First-principles data

Crystal; Symmetry; Case; Theory; Remark; Result
CCN adsorbed on Al/Ir-terminated IrAl(110); -; -; r2SCAN+rVV10//rev-vdW-DF2; the same calculation in rev-vdW-DF2 missed its lab check; formation energy w.r.t. CH₄(g) + NH₃(g) + H₂(g) 5.15 eV
α-Si3N4; P31c; Y on Si's site, on the 6c site with 4 N neighbours at a mean 1.74 Å, with the pure elements as reservoirs; r2SCAN with HSE06 band edges; "not converged with the cell's size; not checked against measurements"; "midgap formation energy 1.46 eV; most stable charge state with the Fermi level at midgap -1 e"